Simulation summary

| formula | symmetry | functional | remark | result |
|---|---|---|---|---|
| FeNiAs | P-62m | DFT-PBEsol | not the ground state | volume 12 Å³ per atom |
| Cr3V2 | I4/mmm | LAK | doubtful: it includes the strain energy of another functional's geometry | energy of formation 0.3 eV per atom |